Calculated properties

## BaRhAsF (space group P4/nmm, no. 129)
r²SCAN results
formation energy: -2.2 eV per atom

## SiC (space group P-3m1, no. 164)
GGA-PBE results
net magnetic moment: 0.0 μB per atom

## ScSn2NbO6 (space group R3m, no. 160)
GGA-PBEsol results
density: 5.75 g/cm³

## CsPaF6 (space group Cmme, no. 67)
HSE06 results
calculated band gap: 6.3 eV